{"compound": "ordered Sn₀.₃₇₅Ge₀.₂₅Si₀.₃₇₅", "space_group": "#156", "system": "at 0.5 GPa", "method": "DFT (PBEsol)", "remark": "without LO-TO splitting", "top optical phonon [cm⁻¹]": 366}
{"compound": "Ag₃NbSeTe₃", "space_group": "#160", "system": "in the K₃NbSeTe₃ lattice", "method": "r2SCAN meta-GGA", "remark": "without LO-TO splitting", "top optical phonon [cm⁻¹]": 362}